LuBiAl2O6 (space group P4/mmm) was studied in PBEsol (remark: without LO-TO splitting), where its highest phonon wavenumber at q = 0 (without LO–TO splitting) equals 796 cm-1. Within r2SCAN, AuCrO2 (space group R-3m) (cell parameters taken from AgCrO2) (remark: without LO-TO splitting) is found to have a highest phonon wavenumber at q = 0 (without LO–TO splitting) of 638 cm-1. ScVAlAs (space group Pm) was studied in PET-OMat-S (machine-learned potential) (remark: without LO-TO splitting), where its highest phonon wavenumber at q = 0 (without LO–TO splitting) equals 387 cm-1. CdZnSeTe (space group R3m) was studied in PBE (remark: without LO-TO splitting), where its highest phonon wavenumber at q = 0 (without LO–TO splitting) equals 173 cm-1.